First-principles data

We ran hybrid DFT (HSE06) on rhombohedral Cr2SrRb2O8 (R-3m, no. 166) and found that its electron effective mass is 2.58 m_e. We ran DFT (PBEsol) on a neutral calcium-on-tellurium antisite defect (next to 3 Ca, 1 Sc and 2 Y) in rhombohedral ScY3Ca4Te8 (R-3m, no. 166) (periodic cell with 32 atoms) and found that its density of states within about 0.4 eV of the Fermi energy is 0.500 states/eV per atom. We ran MS-PBEl on chlorine incorporated on the sulfur sublattice (next to 3 In and 1 Rh) in orthorhombic In2RhS4 (Imma, no. 74) (site fraction 1/16) and found that its density of states within about 0.4 eV of the Fermi energy is 0.223 states/eV per atom. We ran DFT (r2SCAN) on monoclinic Mo8SrC9 (Cc, no. 9) (middle dopant–dopant configuration) and found that its shortest Sr···Sr pair distance d_min is 4.112 angstrom. When the (100) facet of tetragonal CuPd2Ta (I4/mmm, no. 139) (5.8 Å thick) is calculated with DFT (r2SCAN), the density of states within about 0.2 eV of the Fermi energy is 1.125 states/eV per atom. We ran WC on the (100) facet of orthorhombic Pt5W (Cmmm, no. 65) (3.9 Å thick) and found that its density of states within about 0.2 eV of the Fermi energy is 0.872 states/eV per atom. When scandium incorporated on the zirconium sublattice in hexagonal GaRhZr (P-62m, no. 189) (with 5.56% scandium) is calculated with AM05 (remark: doubtful: the cells may differ in a second way, such as a distortion that only some of them made, so their differences needn't come from the stated change), the density of states within about 0.4 eV of the Fermi energy is 0.562 states/eV per atom. When the (001) facet of orthorhombic Pd2Co (Immm, no. 71) (12.1 Å thick) is calculated with BLYP, the computed band gap is 0.00 eV. When the (11-20) facet of trigonal Ga4NP3 (P3m1, no. 156) (9.2 Å thick) is calculated with DFT (r2SCAN), the average nearest-neighbor distance ⟨dNN⟩ is 2.165 angstrom, the slab thickness between the outermost nuclei is 8.105 angstrom and the smallest interatomic separation is 1.840 angstrom. When rhombohedral AlZn2Y4Mg (R-3m, no. 166) is calculated with hybrid DFT (HSE06), the density of states within about 0.2 eV of the Fermi energy is 0.697 states/eV per atom. We ran hybrid DFT (HSE06) on the neutral silicon vacancy (next to 4 Hf, 1 Si and 4 Ta) in monoclinic Ta3Hf2Si4 (P2_1/c, no. 14) (supercell size: 36 atoms, reference: pure elements) (remark: doubtful: it includes the strain energy of another functional's geometry) and found that its E_form is 2.62 eV. When the (001) facet of orthorhombic Rh3Sr2Sb4 (Fmmm, no. 69) (19.9 Å thick) is calculated with DFT (PBEsol), the density of states within about 0.2 eV of the Fermi energy is 0.512 states/eV per atom. We ran DFT (r2SCAN) on tetragonal Y2Mg (P4/mmm, no. 123) and found that its unit-cell parameter a is 3.734 angstrom, its lattice parameter c is 12.80 angstrom, its crystallographic density Dx is 3.760 g/cm³, its average nearest-neighbor distance ⟨dNN⟩ is 3.342 angstrom and its smallest interatomic separation is 3.278 angstrom. We ran DFT (PBEsol) on Mg2Pd3Sb (P-3m1) and found that its density of states within about 0.4 eV of the Fermi energy is 0.369 states/eV per atom. We ran DFT (PBEsol) on a neutral aluminum-on-iridium antisite defect in tetragonal Al5Rh4Ir (P4/mmm, no. 123) (periodic cell with 40 atoms) and found that its density of states within about 0.4 eV of the Fermi energy is 0.350 states/eV per atom. We ran PET-OMat-S (machine-learned potential) on tetragonal Cu4Pd5 (I4/mmm, no. 139) and found that its polycrystalline shear modulus in the Voigt-Reuss-Hill approximation is 48.70 GPa, its Young's modulus (Voigt–Reuss–Hill average) is 132.3 GPa, its C11 is 233.1 GPa, its C12 is 94.82 GPa, its C13 is 141.6 GPa and its C33 is 180.7 GPa. When tetragonal PdFeP (P4/nmm, no. 129) is calculated with DFT (r2SCAN), the mean atomic volume is 12.7 A^3/atom. When the (110) facet of tetragonal AlWTi2 (P4/mmm, no. 123) (9.1 Å thick) is calculated with rMS-RPBEl (remark: doubtful: it includes the strain energy of another functional's geometry), the surface formation energy is 2.33 J/m2. When Pb substituting for Tl in MgTlF3 (Pm-3m) (1 in 8) is calculated with DFT (PBEsol), the computed widest band gap in the vicinity of the Fermi level is 3.748 eV and the computed gap between the highest occupied and lowest unoccupied levels is 0.000 eV. When the (11-20) facet of rhombohedral InZnAuBa (R3m, no. 160) (11.4 Å thick) is calculated with hybrid DFT (HSE06) (remark: doubtful: this k-mesh is coarse for a metal), the electron work function is 3.18 eV. When Cu2AlTeSe2 (Cmc21) is calculated with WC, the density of states within about 0.4 eV of the Fermi energy is 0.537 states/eV per atom. When germanium incorporated on the phosphorus sublattice in tetragonal VY2PO8 (I-4m2, no. 119) (site fraction 1/4) is calculated with DFT (r2SCAN), the substitution energy E_sub is 5.54 eV. We ran r2SCAN+rVV10 on the (11-20) facet of rhombohedral YCaTeSe (R3m, no. 160) (4.2 Å thick) and found that its density of states within about 0.2 eV of the Fermi energy is 0.926 states/eV per atom. When the neutral cesium vacancy in tetragonal MgCs2I4 (I4/mmm, no. 139) (supercell size: 35 atoms, reference: pure elements) is calculated with DFT (r2SCAN), the E_form is 4.68 eV. We ran DFT (r2SCAN) on tetragonal ZnIr4Fe (P4/mmm, no. 123) (remark: not the ground state) and found that its net magnetic moment μ is 0.49 μB/atom. When the (010) facet of orthorhombic TiWHf2O8 (Imm2, no. 44) (10.1 Å thick) is calculated with hybrid DFT (HSE06) (remark: doubtful), the electron affinity is 4.07 eV. When tetragonal GaAlAg6Mg8 (I4/mmm, no. 139) is calculated with SevenNet-l3i5 (machine-learned potential), the mean atomic volume is 18.8 A^3/atom. We ran DFT (PBEsol) on Nb substituting for Al in FeAl (Pm-3m) (1 in 16) (remark: doubtful) and found that its M_tot per cell is 9.176 μ_B. When Zr substituting for Hf (9-fold site) in Hf3Ni2Ge3 (Cmcm) (8.33% Zr) is calculated with DFT (r2SCAN), the unit-cell parameter a is 3.897 angstrom, the b is 9.917 angstrom, the lattice parameter c is 13.18 angstrom, the mean dopant–neighbour distance over the 9 closest atoms is 2.882 angstrom and the atomic volume change ΔΩ/Ω0 is 0.277 %. We ran hybrid DFT (HSE06) on the (101) facet of tetragonal In2MgPo4 (I-42m, no. 121) (5.7 Å thick) and found that its surface formation energy is 0.21 J/m2. When gallium incorporated on the zinc sublattice in hexagonal Zn2Ni3Ba (P6/mmm, no. 191) (with 8.33% gallium) is calculated with DFT (r2SCAN), the unit-cell parameter a is 5.432 angstrom, the lattice parameter c is 3.805 angstrom, the mean dopant–neighbour distance over the 6 closest atoms is 2.449 angstrom and the atomic volume change ΔΩ/Ω0 is 0.153 %. When cubic AlCuCoTi (F-43m, no. 216) is calculated with DFT (r2SCAN), the density of states within about 0.4 eV of the Fermi energy is 0.725 states/eV per atom.